According to rev-vdW-DF2, atomic N on O-precovered Ru(0001) (11.8 O/nm²) (1.02 nm² cell) (remark: this method missed its lab check on clean surfaces) has a formation energy (against NH3(g) and H2(g)) of 1.09 eV and a change in adsorption energy from the clean surface (positive if weaker) of 1.46 eV.